First-principles data

1. AlN, tungsten on the aluminum site, charge state +1, 2 unpaired electrons, free-carrier scattering neglected, directionally averaged: PBEsol (partly with r2SCAN force constants) + T-matrix and Boltzmann transport (remark: the same calculation in r2SCAN missed its lab check on dopants that give free carriers; the defect's scattering is probably a little low; leaves out scattering by the defect's spin or reorientation) threshold defect concentration (lowering the lattice thermal conductivity at 300 K by 10%) 1.4e+18 cm⁻³, threshold defect concentration (lowering the lattice thermal conductivity at 300 K by 50%) 3.3e+19 cm⁻³
2. C in Fd-3m, Mn on C's site, charge +1, 2 unpaired electrons, no free-carrier scattering: PBEsol (partly with r2SCAN force constants) + T-matrix and Boltzmann transport (remark: the same calculation in r2SCAN missed its lab check on dopants that give free carriers; leaves out scattering by the defect's spin or reorientation; from a small supercell, whose images affect the defect strongly) threshold defect concentration (lowering the lattice thermal conductivity at 300 K by 10%) 1.6e+18 cm⁻³, threshold defect concentration (lowering the lattice thermal conductivity at 300 K by 50%) 2.3e+19 cm⁻³